First-principles data

Task: estimate the a collision-limit estimate on PBE0-D3(BJ) result for the gas-phase reaction TaBr5 → TaBr4 + Br (remark: not checked against measurements).
Answer: log10 of an upper bound on the high-pressure rate constant in s⁻¹ (200 °C) -13.0, log10 of an upper bound on the high-pressure rate constant in s⁻¹ (300 °C) -7.8 and log10 of an upper bound on the high-pressure rate constant in s⁻¹ (400 °C) -4.1